Calculated properties

gaseous Zn(EtCp), name: (ethylcyclopentadienyl)zinc; ωB97M-V//ωB97X-D3(BJ); Zn 4s character of the excess-electron orbital in the fragmented anion 88 %; C 2p character of the excess-electron orbital in the fragmented anion 9 %; square root of the mean-square radius of the fragmented anion's excess-electron orbital 2.0 Å